We ran LAK on AsGa2N [No. 156] and found that its volume is 17.5 Å³/atom.